First-principles data

| crystal | symmetry | case | functional | result |
|---|---|---|---|---|
| gadolinium ytterbium vanadium oxide (GdYb2VO6) | No. 12 | 155Gd Mössbauer spectroscopy | r²SCAN | Gd isomer shift relative to the SmPd3 source 0.41 mm/s; signed quadrupole coupling constant (QCC) of Gd -7.27 mm/s; gadolinium electric field gradient (Vzz) -16.5 ×10²¹ V/m²; electric field gradient asymmetry η at the gadolinium nucleus 0.93 |
| FrSc(CO3)2 | C2/c | - | r²SCAN | minimum carbon–oxygen bond distance d_min 1.28 Å; minimum scandium–oxygen bond distance d_min 2.04 Å; minimum francium–oxygen bond distance d_min 3.09 Å |
| KPtCl6 | C2/c | - | r2SCAN+rVV10 | minimum platinum–chlorine bond distance d_min 2.31 Å; minimum potassium–chlorine bond distance d_min 3.26 Å |
| Ca3Cr2O18Se6 | No. 167 | - | r2SCAN+U | ΔEf -1.82 eV/atom |